Calculated properties

Compound; System; Functional; Remark; Result
amorphous In-Ga-Zn oxide (In:Ga:Zn = 3:2:1); "O atom (bonded to 1 In and 2 Ga; 3.78 Å from the defect) at an O vacancy (charge 0; the missing O was bonded to 1 In, 1 Ga and 1 Zn; nearest metals Zn at 1.6 Å, Ga at 1.6 Å, In at 2.2 Å, Ga at 3.2 Å and Ga at 3.7 Å)"; HSE06 on r2SCAN geometries; "such values missed their lab check; a learned potential made the glass"; quadrupole coupling C_Q of ¹⁷O 5.54 MHz
a-InGaZnO (In:Ga:Zn = 5:1:3); "O atom (bonded to 2 Ga and 2 Zn; 2.86 Å from the defect) at an O vacancy holding one H (charge +1; as H on metal; the missing O was bonded to 3 In and 1 Zn; nearest metals Zn at 1.9 Å, In at 2.1 Å, In at 2.2 Å, In at 2.8 Å and Zn at 3.0 Å)"; DFT-r2SCAN; "such values missed their lab check; a learned potential made the glass"; "quadrupole coupling C_Q of ¹⁷O 1.49 MHz; field-gradient asymmetry η 0.41"
a-InGaZnO (In:Ga:Zn = 1:2:1); O atom (bonded to 1 In and 2 Ga at 1.82 to 2.18 Å), quenched sample no. 5, free of defects; HSE06 on r2SCAN geometries; "such values missed their lab check; a learned potential made the glass"; quadrupole coupling C_Q of ¹⁷O 5.42 MHz
amorphous InGaO_x (In/Ga = 1/1); O atom (bonded to 3 In and 1 Ga at 2.02 to 2.33 Å), quenched sample no. 6, free of defects; HSE06 on r2SCAN geometries; "such values missed their lab check; a learned potential made the glass"; quadrupole coupling C_Q of ¹⁷O 2.18 MHz
amorphous In-Ga oxide (In:Ga = 1:5); "O atom (bonded to 3 Ga; 2.83 Å from the defect) at interstitial H (charge -1; as H on metal; nearest metals Ga at 1.5 Å, Ga at 3.0 Å, Ga at 3.0 Å, Ga at 3.2 Å and Ga at 3.3 Å)"; LAK on r2SCAN geometries; "such values missed their lab check; a learned potential made the glass; usually not the lowest form at this charge"; quadrupole coupling C_Q of ¹⁷O 3.20 MHz
amorphous In-Ga oxide (In:Ga = 3:1); "O atom (bonded to 4 In; 3.24 Å from the defect) at interstitial H (charge -1; as H on metal; nearest metals In at 1.8 Å, In at 1.9 Å, In at 3.0 Å, In at 3.1 Å and In at 3.1 Å)"; DFT-r2SCAN; "such values missed their lab check; a learned potential made the glass; usually not the lowest form at this charge"; "quadrupole coupling C_Q of ¹⁷O -1.57 MHz; field-gradient asymmetry η 0.87"
a-InGaZnO (In:Ga:Zn = 1:1:2); "O atom (neighbours Zn at 1.86 Å (which has 3 O), Ga at 1.87 Å (4 O), Ga at 1.89 Å (4 O); 3.33 Å from the defect) at an O vacancy (charge +2; the missing O was bonded to 2 In and 1 Ga; nearest metals In at 2.3 Å, In at 2.3 Å, Ga at 3.2 Å, Ga at 3.3 Å and Ga at 3.3 Å)"; DFT-r2SCAN; "such values missed their lab check; a learned potential made the glass; includes a lasting rearrangement of the glass"; "quadrupole coupling C_Q of ¹⁷O 5.57 MHz; field-gradient asymmetry η 0.50"
a-InGaZnO (In:Ga:Zn = 1:4:1); O atom (bonded to 1 In and 2 Ga at 1.87 to 2.15 Å), quenched sample no. 5, free of defects; DFT-r2SCAN; "such values missed their lab check; a learned potential made the glass"; "quadrupole coupling C_Q of ¹⁷O 3.24 MHz; field-gradient asymmetry η 0.78"
amorphous In-Ga-Zn oxide (In:Ga:Zn = 1:3:6); O atom (bonded to 1 Ga and 3 Zn at 1.84 to 2.12 Å), defect-free, quenched sample 7; HSE06 on r2SCAN geometries; "such values missed their lab check; a learned potential made the glass"; quadrupole coupling C_Q of ¹⁷O -2.35 MHz
amorphous Ga2O3; O atom (bonded to 3 Ga at 1.86 to 1.98 Å), defect-free, quenched sample 5; DFT-r2SCAN; "such values missed their lab check; a learned potential made the glass"; "quadrupole coupling C_Q of ¹⁷O 5.33 MHz; field-gradient asymmetry η 0.35"
a-InGaZnO (In:Ga:Zn = 2:1:1); O atom (bonded to 1 In and 1 Ga at 1.81 to 2.08 Å), quenched sample no. 8, free of defects; HSE06 on r2SCAN geometries; "such values missed their lab check; a learned potential made the glass; the sign means little, as η is near 1"; quadrupole coupling C_Q of ¹⁷O -4.35 MHz
amorphous InGaO_x (In/Ga = 1/2); O atom (bonded to 2 In and 1 Ga at 1.84 to 2.30 Å), quenched sample no. 4, free of defects; HSE06 on r2SCAN geometries; "such values missed their lab check; a learned potential made the glass"; quadrupole coupling C_Q of ¹⁷O -4.17 MHz
amorphous Ga-Zn oxide (Ga:Zn = 5:1); O atom (bonded to 2 Ga and 1 Zn at 1.81 to 2.02 Å), defect-free, quenched sample 3; HSE06 on r2SCAN geometries; "such values missed their lab check; a learned potential made the glass"; quadrupole coupling C_Q of ¹⁷O 4.15 MHz
amorphous In-Zn oxide (In:Zn = 2:1); O atom (bonded to 3 In and 1 Zn at 1.87 to 2.35 Å), defect-free, quenched sample 3; HSE06 on r2SCAN geometries; "such values missed their lab check; a learned potential made the glass"; quadrupole coupling C_Q of ¹⁷O 1.94 MHz
amorphous Ga-Zn oxide (Ga:Zn = 1:5); "O atom (bonded to 1 Ga and 3 Zn; 3.81 Å from the defect) at interstitial H (charge +1; as a hydroxyl; nearest metals Zn at 2.5 Å, Ga at 2.5 Å, Zn at 2.5 Å, Zn at 2.6 Å and Zn at 2.7 Å)"; HSE06 on r2SCAN geometries; "such values missed their lab check; a learned potential made the glass"; quadrupole coupling C_Q of ¹⁷O -3.06 MHz
amorphous In-Zn oxide (In:Zn = 1:2); "O atom (bonded to 3 In and 1 Zn; to 3 In without the defect; 2.61 Å from the defect) at interstitial H (charge -1; as a hydroxyl; nearest metals Zn at 2.4 Å, Zn at 2.5 Å, In at 2.9 Å, Zn at 3.0 Å and In at 3.1 Å)"; DFT-r2SCAN; "such values missed their lab check; a learned potential made the glass; it may ionize in a larger cell; metals trap two of the electrons, and in HSE06 such forms are almost never as stable as charge +1; includes a lasting rearrangement of the glass; the sign means little, as η is near 1"; "quadrupole coupling C_Q of ¹⁷O -3.78 MHz; field-gradient asymmetry η 0.95"